First-principles data

* Rb2TeO3 (space group P-3): r²SCAN formation energy from the elements -1.61 eV atom⁻¹
* CrNbO4 (space group I41md): r2SCAN+U formation energy from the elements -2.75 eV atom⁻¹